{"compound": "C15H12CrN2O2S2", "space_group": "P-1", "method": "r²SCAN + spin-orbit coupling", "VB spin splitting [meV]": 0.00, "α (VB spin splitting) [eV Å]": 0.00, "conduction-band spin splitting [meV]": 0.00, "conduction-band spin-splitting coefficient α [eV Å]": 0.00}
{"compound": "Ti3Sn2O10 (titanium tin oxide)", "space_group": "Cmm2", "method": "r²SCAN + spin-orbit coupling", "VB spin splitting [meV]": 0.00, "conduction-band spin splitting [meV]": 0.00}
{"compound": "C8H11ClN4S", "space_group": "P-1", "method": "r²SCAN + spin-orbit coupling", "VB spin splitting [meV]": 0.00, "α (VB spin splitting) [eV Å]": 0.00, "conduction-band spin splitting [meV]": 0.00, "conduction-band spin-splitting coefficient α [eV Å]": 0.00}
{"compound": "Li2RaGeS4", "space_group": "I-42m", "method": "r²SCAN + spin-orbit coupling", "VB spin splitting [meV]": 1, "conduction-band spin splitting [meV]": 0.00}
{"compound": "MgCd2I6 (magnesium cadmium iodide)", "space_group": "C2/m", "method": "r²SCAN + spin-orbit coupling", "VB spin splitting [meV]": 0.00, "α (VB spin splitting) [eV Å]": 0.00, "conduction-band spin splitting [meV]": 0.00, "conduction-band spin-splitting coefficient α [eV Å]": 0.00}
{"compound": "(Br3)(AsF6)", "space_group": "P-1", "method": "r²SCAN + spin-orbit coupling", "VB spin splitting [meV]": 0.00, "α (VB spin splitting) [eV Å]": 0.00, "conduction-band spin splitting [meV]": 0.00, "conduction-band spin-splitting coefficient α [eV Å]": 0.00}
{"compound": "C5H4INO", "space_group": "Pna21", "method": "r²SCAN + spin-orbit coupling", "VB spin splitting [meV]": 0.00, "α (VB spin splitting) [eV Å]": 0.06, "conduction-band spin splitting [meV]": 0.00}
{"compound": "Ba3ZnSb2O9", "space_group": "P63/mmc", "method": "r²SCAN + spin-orbit coupling", "VB spin splitting [meV]": 0.00, "α (VB spin splitting) [eV Å]": 0.00, "conduction-band spin splitting [meV]": 0.00, "conduction-band spin-splitting coefficient α [eV Å]": 0.00}
{"compound": "ordered TlI0.2Br0.8", "space_group": "I4/mmm", "method": "r²SCAN + spin-orbit coupling", "VB spin splitting [meV]": 0.00, "α (VB spin splitting) [eV Å]": 0.00, "conduction-band spin splitting [meV]": 0.00, "conduction-band spin-splitting coefficient α [eV Å]": 0.00}
{"compound": "double perovskite Sr2ScSbO6", "space_group": "P21/c", "method": "r²SCAN + spin-orbit coupling", "VB spin splitting [meV]": 0.00, "α (VB spin splitting) [eV Å]": 0.00, "conduction-band spin splitting [meV]": 0.00, "conduction-band spin-splitting coefficient α [eV Å]": 0.00}
{"compound": "Pb2Pa2S7", "space_group": "Imm2", "method": "r²SCAN + spin-orbit coupling", "VB spin splitting [meV]": 0.00, "conduction-band spin splitting [meV]": 79}
{"compound": "Li3Rh2IrO6", "space_group": "C2/m", "method": "r²SCAN + spin-orbit coupling", "VB spin splitting [meV]": 0.00, "α (VB spin splitting) [eV Å]": 0.00, "conduction-band spin splitting [meV]": 0.00, "conduction-band spin-splitting coefficient α [eV Å]": 0.00}
{"compound": "Ba3As4O", "space_group": "P21/c", "method": "r²SCAN + spin-orbit coupling", "VB spin splitting [meV]": 0.00, "α (VB spin splitting) [eV Å]": 0.00, "conduction-band spin splitting [meV]": 0.00, "conduction-band spin-splitting coefficient α [eV Å]": 0.00}
{"compound": "MgGeTe2", "space_group": "R-3m", "method": "r²SCAN + spin-orbit coupling", "VB spin splitting [meV]": 0.00, "α (VB spin splitting) [eV Å]": 0.00, "conduction-band spin splitting [meV]": 0.00, "conduction-band spin-splitting coefficient α [eV Å]": 0.00}
{"compound": "AgCdBr3 (silver cadmium bromide)", "space_group": "P21/m", "method": "r²SCAN + spin-orbit coupling", "VB spin splitting [meV]": 0.00, "α (VB spin splitting) [eV Å]": 0.00, "conduction-band spin splitting [meV]": 0.00, "conduction-band spin-splitting coefficient α [eV Å]": 0.00}
{"compound": "RbH2SI", "space_group": "Pmma", "method": "r²SCAN + spin-orbit coupling", "VB spin splitting [meV]": 0.00, "α (VB spin splitting) [eV Å]": 0.00, "conduction-band spin splitting [meV]": 0.00, "conduction-band spin-splitting coefficient α [eV Å]": 0.00}